Computed values

| crystal | case | theory | remark | d_min(W–W) [Å] | maximum W–W bond length [Å] | W–Al bond length to the adsorbate [Å] |
|---|---|---|---|---|---|---|
| bare W(110) slab | surface W atom (bonded to 10 W, and to Al of the adsorbate; level with the adsorbate-free surface's top heavy atom; one of 3 alike) beside the adsorbed product of the step AlMe* → Al* + Me* (earlier: AlMe3 monomer dissociates at its bond to Me, then the fragment gives Me to the face), coverage 0.88 per nm² | r2SCAN+rVV10 | the product may have lower forms | 2.66 | 3.27 | 2.55 |